Computed values

Calculations on diffusion of the pair of substitutional B and a vacancy on Si sites along the (211) twin boundary in C11b MoSi2 with r²SCAN (remark: not checked against measurements) yield a segregation energy relative to the same defect in bulk MoSi$_2$ (negative = favourable) of -2.02 eV.